Calculated properties

crystal, system, method, quadrupole coupling eQVzz/h of ⁶⁹Ga [MHz], net spin on the atom (in its Voronoi cell) [electrons]
wurtzite gallium mononitride, "complex of a Fe substitutional on Ga and a N interstitial, charge 0, spin 2, about Cs symmetry, nucleus: Ga with 4 N at 1.92 to 1.93 Å, 3.34 Å from the atom with the most spin, mean of 2 alike", r2SCAN on HSE06 geometries, 17.5, 0.009